* α-cristobalite SiO₂(101) surface with 4.9 single silanol groups per nm², band of the twist of SiH2 bonded to two O (one mode per cell) at the reacting site after the step O-SiH3* + H2O → O-SiH2(OH)* + H2 (earlier: SiH3(NiPr2) binds at O-H and loses NiPr2 as HNiPr2), in-plane cell area of 1.6 nm²: DFT (PBEsol) (remark: not checked against measurements; the product may have lower forms; rough, from few k-points) infrared intensity (per cell, summed over both in-plane directions) 27 km/mol